Simulation summary

| formula | space group | system | method | result |
|---|---|---|---|---|
| Na2AuCoO4 | Pm | +2% biaxial strain in the (100) plane, other dimensions held | PBEsol | mean distance to the nearest neighbour 1.993 Å; shortest distance from Na to its first shell of neighbours 2.370 Å; longest distance from Na to its first shell of neighbours 2.630 Å |
| CrTi5MoN7 | R3m | on the lattice of CrTi5HfN7 | PBEsol | mean distance to the nearest neighbour 2.101 Å; mean distance from the Mo site to its 6 nearest neighbours 2.164 Å |
| MgAg₂MnO₄ | No. 10 | under biaxial strain of -2.25% in the (001) plane, other dimensions fixed | HSE06 | mean distance to the nearest neighbour 1.946 Å; shortest distance from Ag to its first shell of neighbours 2.060 Å; longest distance from Ag to its first shell of neighbours 2.078 Å |
| CuIrAl10 | Pmmm | +4.5% shear strain between [010] and [001] | r²SCAN | mean distance to the nearest neighbour 2.676 Å; shortest distance from Cu to its first shell of neighbours 2.558 Å; longest distance from Cu to its first shell of neighbours 2.843 Å |
| Pd₇Tl | No. 225 | keeping the Pd₇Al lattice | r²SCAN | mean distance to the nearest neighbour 2.750 Å; mean distance from the Tl site to its 12 nearest neighbours 2.750 Å |
| CdPb₄SSe₄ | No. 87 | keeping the MgPb₄SSe₄ lattice | r²SCAN | mean distance to the nearest neighbour 2.858 Å; mean distance from the Cd site to its 6 nearest neighbours 2.891 Å |
| FeCo₃Al₂ | No. 123 | +1% uniaxial deformation along [001], cell otherwise fixed | PBEsol | mean distance to the nearest neighbour 2.437 Å; shortest distance from Al to its first shell of neighbours 2.458 Å; longest distance from Al to its first shell of neighbours 2.479 Å |
| Ta₂O₅ (tantalum(V) oxide) | No. 12 | +3% [001]/[010] shear strain | HSE06 | mean distance to the nearest neighbour 1.870 Å; shortest distance from Ta to its first shell of neighbours 1.847 Å; longest distance from Ta to its first shell of neighbours 2.071 Å |
| wurtzite zinc telluride | No. 186 | under biaxial strain of -2.4% in the (101̄0) plane, other dimensions fixed | HSE06 | mean distance to the nearest neighbour 2.614 Å; shortest distance from Te to its first shell of neighbours 2.614 Å; longest distance from Te to its first shell of neighbours 2.625 Å |
| Mn₂GeCl₆ | No. 12 | moments alternating up-down-up-down | rVV10 | mean distance to the nearest neighbour 2.566 Å |
| Ir2Cu | P2/m | on the lattice of Co2Cu | PBEsol | mean distance to the nearest neighbour 2.415 Å; mean distance from the Ir site to its 12 nearest neighbours 2.478 Å |
| Sn3SSe2Te3 | P3m1 | on the lattice of Pt3SSe2Te3 | r2SCAN+rVV10 | mean distance to the nearest neighbour 2.720 Å; mean distance from the Sn site to its 6 nearest neighbours 2.751 Å |
| Mg₂Sc₂O₅ | No. 194 | -4.5% uniaxial deformation along [11̄00], cell otherwise fixed | HSE06 | mean distance to the nearest neighbour 1.962 Å; shortest distance from Sc to its first shell of neighbours 1.894 Å; longest distance from Sc to its first shell of neighbours 2.167 Å |
| Mg₂ZnSe₂Te | No. 119 | +1.12% [100]/[001] shear strain | HSE06 | mean distance to the nearest neighbour 2.573 Å; shortest distance from Te to its first shell of neighbours 2.743 Å; longest distance from Te to its first shell of neighbours 2.751 Å |
| TiHfIn | No. 129 | keeping the ScHfIn lattice | r²SCAN | mean distance to the nearest neighbour 3.004 Å; mean distance from the Ti site to its 9 nearest neighbours 3.101 Å |
| Rh5Cu4 | I4/mmm | on the lattice of Rh5Pt4 | r²SCAN | mean distance to the nearest neighbour 2.733 Å; mean distance from the Cu site to its 12 nearest neighbours 2.735 Å |
| Zn₂Ge₂PAs₃ | No. 1 | +2% uniaxial deformation along [100], cell otherwise fixed | r²SCAN | mean distance to the nearest neighbour 2.392 Å; shortest distance from As to its first shell of neighbours 2.383 Å; longest distance from As to its first shell of neighbours 2.548 Å |
| TiMoN | No. 109 | +2% uniaxial deformation along [110], cell otherwise fixed | r²SCAN | mean distance to the nearest neighbour 2.064 Å; shortest distance from Ti to its first shell of neighbours 2.055 Å; longest distance from Ti to its first shell of neighbours 2.138 Å |
| K2CaCl4 | I4/mmm | on the lattice of K2CaBr4 | HSE06 | mean distance to the nearest neighbour 2.912 Å; mean distance from the Cl site to its 2 nearest neighbours 2.912 Å |
| YSn₂ | No. 63 | under biaxial strain of +2.4% in the (001) plane, other dimensions fixed | r²SCAN | mean distance to the nearest neighbour 3.099 Å; shortest distance from Y to its first shell of neighbours 3.203 Å; longest distance from Y to its first shell of neighbours 3.547 Å |
| NiAgSn2 | P21/m | -4.5% uniaxial strain along [010], other dimensions held | PBEsol | mean distance to the nearest neighbour 2.627 Å; shortest distance from Sn to its first shell of neighbours 2.618 Å; longest distance from Sn to its first shell of neighbours 3.369 Å |
| Ca2Fe2Pb2C | C2/m | -4.5% biaxial strain in the (001) plane, other dimensions held | r²SCAN | mean distance to the nearest neighbour 2.222 Å; shortest distance from C to its first shell of neighbours 1.737 Å; longest distance from C to its first shell of neighbours 1.737 Å |
| Mn₂Ga₃ | No. 164 | under biaxial strain of -3.6% in the (0001) plane, other dimensions fixed | PBEsol | mean distance to the nearest neighbour 2.388 Å; shortest distance from Ga to its first shell of neighbours 2.350 Å; longest distance from Ga to its first shell of neighbours 2.946 Å |
| RbPbBr₃ (rubidium lead tribromide) | No. 62 | keeping the CsPbBr₃ lattice | r²SCAN | mean distance to the nearest neighbour 3.121 Å; mean distance from the Rb site to its 9 nearest neighbours 3.766 Å |
| PbMgZnSe₃ | No. 156 | keeping the PbCdZnSe₃ lattice | HSE06 | mean distance to the nearest neighbour 2.632 Å; mean distance from the Mg site to its 4 nearest neighbours 2.592 Å |
| Te₂SbAsCl₂ | No. 8 | keeping the Te₂BiAsCl₂ lattice | r2SCAN+D3(BJ) | mean distance to the nearest neighbour 2.705 Å; mean distance from the Sb site to its 6 nearest neighbours 2.903 Å |
| Cd2TeSO8 | P-4m2 | on the lattice of Mg2TeSO8 | HSE06 | mean distance to the nearest neighbour 1.641 Å; mean distance from the Cd site to its 4 nearest neighbours 1.979 Å |
| TiSe (titanium(II) selenide) | No. 62 | under biaxial strain of -3.6% in the (001) plane, other dimensions fixed | r²SCAN | mean distance to the nearest neighbour 2.490 Å; shortest distance from Ti to its first shell of neighbours 2.490 Å; longest distance from Ti to its first shell of neighbours 2.921 Å |
| MoAsP | P2/c | on the lattice of NbAsP | r²SCAN | mean distance to the nearest neighbour 2.529 Å; mean distance from the Mo site to its 8 nearest neighbours 2.644 Å |
| SrPbHfNbO₆ | No. 129 | keeping the BaPbHfNbO₆ lattice | r²SCAN | mean distance to the nearest neighbour 2.205 Å; mean distance from the Sr site to its 12 nearest neighbours 2.881 Å |
| Sc₃Sb₂Te | No. 194 | +2% uniaxial deformation along [11̄00], cell otherwise fixed | r²SCAN | mean distance to the nearest neighbour 2.930 Å; shortest distance from Te to its first shell of neighbours 3.044 Å; longest distance from Te to its first shell of neighbours 3.066 Å |
| GeNiSi | No. 62 | keeping the GeRuSi lattice | r²SCAN | mean distance to the nearest neighbour 2.380 Å; mean distance from the Ni site to its 10 nearest neighbours 2.673 Å |